First-principles data

| compound | symmetry | system | functional | remark | calculated bandgap energy [eV] | experiment |
|---|---|---|---|---|---|---|
| CrAgSSe | R3m | +0.5% uniaxial strain along [0001] | PBEsol | - | 0.5 | - |
| rock-salt CaO | Fm-3m | - | GW (G0W0 from PBE) | - | 6.0 | band gap 7.03 eV |
| In3NPAs | Cm | -0.8% uniaxial strain along [001] | PBE | - | 0.0 | - |
| CdSnGe2O4 | Cm | - | rev-vdW-DF2 | - | 1.0 | - |
| Pb2STe | Pmm2 | +3% biaxial strain in the (100) plane | PBEsol | - | 0.2 | - |
| Ge5Si7 | P3m1 | +2% uniaxial strain along [1-100], other dimensions held | PBE | doubtful: so small a gap may close between the k-points | 0.1 | - |
| ZnMgO2 | R3m | - | PBE0@PBE | - | 4.2 | Mg0.5Zn0.5O (alloy): band gap 4.5 eV (film, metastable solid solution) |
| Sc2InB2N5 | R-3m | - | PBEsol | - | 0.4 | - |
| Zr5Hf2N7 | R-3m | -2.25% biaxial strain in the (0001) plane | LDA | - | 0.0 | - |
| Pb5S2Se3 | R-3m | +1% uniaxial strain along [11-20] | LDA | - | 0.0 | - |
| NbTaLi2O6 | Amm2 | +3% biaxial strain in the (100) plane | GW (G0W0 from PBEsol) | - | 5.8 | - |
| CdGeSb2Te5 | P3m1 | - | rev-vdW-DF2 | doubtful: the gap is so narrow that the bands may be crossed or inverted | 0.1 | - |